Sr2BeO3 (#64) was studied in r²SCAN, where its electronic permittivity by r2SCAN equals 3.45.
Experiment gives NH4Cl (solid, Pm-3m) an electronic permittivity of 2.7. CsCl-type NH4Cl (#215) was studied in r²SCAN, where its electronic permittivity by r2SCAN equals 2.76.